Computed values

The (100) surface of alpha-ZrSi (space group Pnma) (13.9 Å film) was studied in AM05, where its workfunction equals 2.5 eV.
A neutral interstitial hydrogen atom in ordered Hf0.25Ti0.75O2 (space group No. 6) (24-site supercell, all Δμ = 0 relative to the elemental phases) was studied in SevenNet-l3i5 (machine-learned potential), where its energy of formation equals 0.4 eV.
the (010) CsInTe3 surface (space group No. 14) (t_film = 19.9 Å) was studied in HSE06@PBE, where its E_vac − E_VBM equals 4.7 eV.
Within PBE0, a neutral vacancy on the nitrogen sublattice (site 5 of 8) in GeSi2N4 (space group No. 6) (28 atoms per supercell) is found to have a calculated largest energy gap near the Fermi level of 1.823 eV and a calculated occupied-unoccupied gap of 0.000 eV.
tetragonal perovskite SrTaNO2 was studied in WC (remark: doubtful: it includes the strain energy of another functional's geometry), where its formation enthalpy equals -2.4 eV/atom.
Within DFT (LDA), NiPS3 (space group C2/m) (remark: not the ground state) is found to have a magnetization M of 0.3 Bohr magnetons per atom.
Within SevenNet-l3i5 (machine-learned potential), a neutral As vacancy (site 1 of 3) in Al5P2As3 (space group Cm) (30-atom cell, from the pure elements) is found to have an energy of formation of 3.7 eV.
Within DFT (r2SCAN), Bi substituting for Ti in a sheet of TiMoTe4 (25% Bi) (remark: doubtful) is found to have a workfunction of 5.0 eV.